Computed values

vdW-DF-cx gives the (1 1 0) surface of RuOsP4 (P2/m) (12.6 Å film) (remark: doubtful: it includes the strain energy of another functional's geometry) a surface energy per unit area of 2.0 J/m2.